First-principles data

NaSm3GeS7 in P63, at 600 K; r2SCAN; lattice thermal conductivity along the a axis within a single 100 nm grain: 0.86 W m⁻¹ K⁻¹; b-axis κ_ph within one 100 nm crystallite: 0.86 W m⁻¹ K⁻¹; lattice contribution to the thermal conductivity along c within one grain of size 100 nm: 1.2 W m⁻¹ K⁻¹
BaY2Te4 in Cmcm, at 300 K; r²SCAN+rVV10; lattice thermal conductivity along the a axis within a single 100 nm grain: 1.5 W m⁻¹ K⁻¹; b-axis κ_ph within one 100 nm crystallite: 0.82 W m⁻¹ K⁻¹; lattice contribution to the thermal conductivity along c within one grain of size 100 nm: 0.76 W m⁻¹ K⁻¹
TiCr₅Ga₂ in P-4m2, at a temperature of 600 K; r2SCAN (remark: metallic, and in good metals electrons carry most of the heat; the lattice part leaves out scattering by electrons, so may be too high); lattice thermal conductivity along the a axis within a single 100 nm grain: 5.2 W m⁻¹ K⁻¹; b-axis κ_ph within one 100 nm crystallite: 5.2 W m⁻¹ K⁻¹; lattice contribution to the thermal conductivity along c within one grain of size 100 nm: 4.6 W m⁻¹ K⁻¹
CsCuS in Cmcm, at a temperature of 300 K; r²SCAN+rVV10; lattice thermal conductivity along the a axis within a single 100 nm grain: 0.56 W m⁻¹ K⁻¹; b-axis κ_ph within one 100 nm crystallite: 0.57 W m⁻¹ K⁻¹; lattice contribution to the thermal conductivity along c within one grain of size 100 nm: 1.5 W m⁻¹ K⁻¹
NiMnF₆ in R-3, at a temperature of 600 K; r²SCAN+U; lattice thermal conductivity along the a axis within a single 100 nm grain: 3.3 W m⁻¹ K⁻¹; b-axis κ_ph within one 100 nm crystallite: 3.3 W m⁻¹ K⁻¹; lattice contribution to the thermal conductivity along c within one grain of size 100 nm: 4.5 W m⁻¹ K⁻¹
Ca2FeN2 in C2/m, at 600 K; r2SCAN; lattice thermal conductivity along the a axis within a single 100 nm grain: 3.5 W m⁻¹ K⁻¹; b-axis κ_ph within one 100 nm crystallite: 3.7 W m⁻¹ K⁻¹; lattice contribution to the thermal conductivity along c within one grain of size 100 nm: 2.7 W m⁻¹ K⁻¹
Ca₆N₂Se₃ in R-3c, at a temperature of 300 K; r2SCAN; lattice thermal conductivity along the a axis within a single 100 nm grain: 1.6 W m⁻¹ K⁻¹; b-axis κ_ph within one 100 nm crystallite: 1.6 W m⁻¹ K⁻¹; lattice contribution to the thermal conductivity along c within one grain of size 100 nm: 3.0 W m⁻¹ K⁻¹
Ba₃CaMo₂O₉ in C2, at a temperature of 300 K; r²SCAN+U; lattice thermal conductivity along the a axis within a single 100 nm grain: 1.9 W m⁻¹ K⁻¹; b-axis κ_ph within one 100 nm crystallite: 2.2 W m⁻¹ K⁻¹; lattice contribution to the thermal conductivity along c within one grain of size 100 nm: 1.8 W m⁻¹ K⁻¹
K3AcBi2S6 in C2/m, at 300 K; r²SCAN+rVV10; lattice thermal conductivity along the a axis within a single 100 nm grain: 1.3 W m⁻¹ K⁻¹; b-axis κ_ph within one 100 nm crystallite: 1.2 W m⁻¹ K⁻¹; lattice contribution to the thermal conductivity along c within one grain of size 100 nm: 0.73 W m⁻¹ K⁻¹
MgAl2GeN4 in I-42m, at 600 K; r2SCAN; lattice thermal conductivity along the a axis within a single 100 nm grain: 23 W m⁻¹ K⁻¹; b-axis κ_ph within one 100 nm crystallite: 23 W m⁻¹ K⁻¹; lattice contribution to the thermal conductivity along c within one grain of size 100 nm: 21 W m⁻¹ K⁻¹
Ni₃Cr₂O₈ in C222₁, at a temperature of 300 K; r²SCAN+U; lattice thermal conductivity along the a axis within a single 100 nm grain: 6.2 W m⁻¹ K⁻¹; b-axis κ_ph within one 100 nm crystallite: 4.7 W m⁻¹ K⁻¹; lattice contribution to the thermal conductivity along c within one grain of size 100 nm: 6.5 W m⁻¹ K⁻¹
LiAlP₂S₆ in C2/c, at a temperature of 600 K; r²SCAN+rVV10; lattice thermal conductivity along the a axis within a single 100 nm grain: 2.3 W m⁻¹ K⁻¹; b-axis κ_ph within one 100 nm crystallite: 2.5 W m⁻¹ K⁻¹; lattice contribution to the thermal conductivity along c within one grain of size 100 nm: 0.56 W m⁻¹ K⁻¹